Computed values

We ran PET-OMAD-S (machine-learned potential) on NiCu3Ag2 in No. 164 and found that its cell volume per atom is 13 Å³/atom.